Calculated properties

Q: What does r²SCAN+rVV10 give for the band of the Ga-O stretch of O bonded to two Ga and In (one mode per cell) at the reacting site before the step O-GaMe2* + H2O → O-GaMe(OH)* + CH4 (earlier: GaMe3 binds at O-H and loses Me as CH4) on amorphous InGaZnO4 with 6.9 OH per nm² (1.2 nm² cell) (remark: one small patch, and a learned potential made the glass)?
A: The mean bond distance of the stretching bonds is 1.885 angstrom, the axial component of the bond's Cartesian interatomic force constant is 10.9 eV/Å² and the contribution of the assigned motion to the band is 58 %.